DFT results

Crystal  Space group  Case  Method  Calculated bandgap energy [eV]
Zr2Ti3N5  No. 166  at 6 gigapascals  DFT-r2SCAN  0.00